DFT results

According to B2GP-PLYP-D3(BJ)//ωB97X-D3(BJ), the ionizing electron–ZnH(SiH3) collision in the gas phase that yields the ZnH cation, a neutral SiH3 fragment and 2 free electrons (remark: not checked against measurements) has a thermodynamic threshold energy at 0 K of 10.76 eV.

At the CCSD(T)//ωB97X-D3(BJ) level, the reaction (CF3)2CHOH(g) + e⁻ → CF3CH(CF2)OH⁺(g) + F(g) + 2e⁻ (parent molecule: hexafluoroisopropanol) shows a thermodynamic threshold energy at 0 K of 13.72 eV.

At the ωB97M-V//ωB97X-D3(BJ) level, the gas-phase dissociative ionization e⁻ + BMe(NH2) → B(NH2) + CH3⁺ + 2 e⁻ (remark: not checked against measurements) shows a thermodynamic threshold energy at 0 K of 12.58 eV.

According to B2GP-PLYP-D3(BJ)//ωB97X-D3(BJ), ion-pair production in the gas phase (e + HfCl(NH3) → Hf(NH3)⁺ + Cl⁻ + e) (remark: not checked against measurements; spin-contaminated) has a thermodynamic threshold energy at 0 K of 7.43 eV.

At the r2SCAN-D4//ωB97X-D3(BJ) level, the gas-phase dissociative electron attachment e⁻ + Mo(PF3)5 → Mo(PF3)4⁻ + PF3 (remark: not checked against measurements) shows a thermodynamic threshold energy at 0 K of -0.65 eV.

At the ωB97M-V//ωB97X-D3(BJ) level, the reaction SbO2Cl(g) + e⁻ → SbO2⁺(g) + Cl(g) + 2e⁻ (remark: not checked against measurements; unsure, as CCSD(T) disagrees; a ground state's spin is unsure) shows a thermodynamic threshold energy at 0 K of 12.46 eV.

According to B2GP-PLYP-D3(BJ)//ωB97X-D3(BJ), the gas-phase dissociative ionization e⁻ + In(O)Me → InMe + O⁺ + 2 e⁻ (remark: not checked against measurements) has a thermodynamic threshold energy at 0 K of 17.10 eV.

According to PBE0-D3(BJ)//ωB97X-D3(BJ), the gas-phase ion-pair formation e⁻ + HCN → CH⁻ + N⁺ + e⁻ (parent molecule: hydrogen cyanide) (remark: not checked against measurements) has a thermodynamic threshold energy at 0 K of 22.92 eV.